* MgZn3Te2SSe in Amm2: r2SCAN formation energy per atom -0.8 eV/atom
* BaPbHfZrO<sub>6</sub> in Cm, monoclinic: LDA (remark: doubtful: it includes the strain energy of another functional's geometry) formation energy per atom -3.3 eV/atom
* FeIr<sub>3</sub> in P2/m, monoclinic: PBEsol formation energy per atom 0.0 eV/atom
* Nb3VSe10 in Pm: rVV10 formation energy per atom -0.5 eV/atom